Simulation summary

SevenNet-l3i5 (machine-learned potential) run on ordered Cd₀.₆₂₅Zn₀.₃₇₅S [P3m1, trigonal], Ga(Cd) center (site 2 of 5), sublattice concentration 1/15 finished: energy of substitution = -0.15 eV
optB88-vdW run on monoclinic LaVO₄, Ru(V) center, sublattice concentration 1/4 finished: M_tot per cell = 1 μ_B, maximum local spin moment = 0.580 μ_B
r²SCAN+rVV10 run on AgTl₂CrCl₆ [C2/m, monoclinic], Clᵢ⁰ center, 30-atom simulation cell, with respect to the elemental phases (remark: doubtful: it includes the strain energy of another functional's geometry) finished: defect formation enthalpy ΔH_f = 0.71 eV
r²SCAN run on beta-Mn-type Mo₃Al₂C, Ni(Al) center, sublattice concentration 1/8 finished: density of states within about 0.4 eV of the Fermi energy = 0.580 states/eV per atom
r²SCAN run on MgZn₂P₂, (11-20) film, approximately 8 Å thick, indexed in the ordered unit cell, with Be on the outermost Zn sites finished: E_vac − E_VBM = 5.13 eV
HSE06 run on L12 Ni₃Ge, Au(Ni) center, 4.17% Au doping finished: density of states within about 0.4 eV of the Fermi energy = 0.296 states/eV per atom
PBEsol run on ZnInAsTe [R3m, rhombohedral], (112̄0) face, 4.3 Å thick layer finished: E_surf = 0.37 J m⁻²
PBEsol run on Co₂AgZn₉ [P4/mmm, tetragonal], Co(Zn)⁰ center (site 1 of 4), supercell size: 48 atoms finished: density of states within about 0.4 eV of the Fermi energy = 0.513 states/eV per atom, spin polarization near E_F = -3.93 %, M_tot per cell = 0.468 μ_B, maximum local spin moment = 0.450 μ_B
HSE06 run on ordered In₀.₈₇₅Al₀.₁₂₅P₀.₅As₀.₅ [Cmm2, orthorhombic], In(As)⁰ center (next to 1 Al and 3 In), supercell size: 32 atoms finished: calculated E_gap (HOMO-LUMO) = 0.000 eV
HSE06 run on alpha-Y₂NCl₃, v(Cl)⁰ center (8-fold site), supercell size: 24 atoms finished: calculated E_gap (HOMO-LUMO) = 0.000 eV
r²SCAN run on SrPb₂Te₂Se [Immm, orthorhombic] finished: enthalpy of formation = -1.07 eV/atom
HISS run on ZrMo₃S₈ [P6̄m2, hexagonal], Bi(Mo) center (site 2 of 2), sublattice concentration 1/9 finished: density of states within about 0.4 eV of the Fermi energy = 0.143 states/eV per atom